{"formula": "TiNbC2", "sg": "P4/mmm", "case": "at 4.5 GPa", "xc": "DFT-PBE", "change in volume [%]": -1.558}